Calculated properties

formula  space group  case  method  total energy per atom referenced to zero strain [meV/atom]  τ [GPa]
La3NbO7  Cmcm  +2.4% shear strain between [001] and [100]  DFT (r2SCAN)  2.452  2.179